PBEsol with the dimer method predicts that Tl knocked out of GaAs at −1.7% strain has a return barrier of 0.184 eV.
PBEsol with the dimer method predicts that InAs (In knock-on, strain −0.5%) has a return barrier of 0.479 eV.